compound & symmetry & case & theory & result \\
\hline
SrCaSc4O8 & F-43m & - & PBEsol & lowest zone-center optical phonon frequency (negative if imaginary) 154.9 cm⁻¹ \\
RbK₂TlCl₄ & P2/m, No. 10 & - & vdW-DF-cx & lowest zone-center optical phonon frequency (negative if imaginary) 34.94 cm⁻¹ \\
IrPt$_{3}$Rh$_{4}$ & R-3m, no. 166 & - & PBEsol & lowest zone-center optical phonon frequency (negative if imaginary) 105.4 cm⁻¹ \\
In$_{3}$GaAs$_{4}$ & P-4m2, no. 115 & on the lattice of In3GaSb4 & LDA & lowest zone-center optical phonon frequency (negative if imaginary) 45.88 cm⁻¹ \\
In$_{2}$GaAsSb$_{2}$ & I-4m2, no. 119 & - & PBEsol & lowest zone-center optical phonon frequency (negative if imaginary) 43.23 cm⁻¹ \\
Cd$_{4}$SnS$_{5}$ & I4/mmm, no. 139 & at 1 GPa & PET-OMAD-S (machine-learned potential) & lowest zone-center optical phonon frequency (negative if imaginary) 38.81 cm⁻¹ \\
ScMnAsO & P4/nmm & -0.5% biaxial strain in the (001) plane & r2SCAN & lowest zone-center optical phonon frequency (negative if imaginary) 44.20 cm⁻¹ \\
tricalcium dinitride (Ca$_{3}$N$_{2}$) & P-3m1, no. 164 & - & AM05 & lowest zone-center optical phonon frequency (negative if imaginary) 120.4 cm⁻¹ \\
BaSnF₆ & Fm3̄m, #225 & - & HSE06 & lowest zone-center optical phonon frequency (negative if imaginary) 18.90 cm⁻¹ \\
HfWGa & Imma, no. 74 & - & PBEsol & lowest zone-center optical phonon frequency (negative if imaginary) 98.33 cm⁻¹; EPC constant λ 0.417; conduction-electron mean free path at 300 K 5.039 nm \\
Sr$_{2}$Fe$_{2}$OS$_{2}$Cl$_{2}$ & I4/mmm, no. 139 & -1% uniaxial strain along [001] & r2SCAN & lowest zone-center optical phonon frequency (negative if imaginary) 61.91 cm⁻¹ \\
RuRhPtAl3 & Amm2 & -1.5% biaxial strain in the (001) plane & PET-OMAD-S (machine-learned potential) & lowest zone-center optical phonon frequency (negative if imaginary) 114.3 cm⁻¹ \\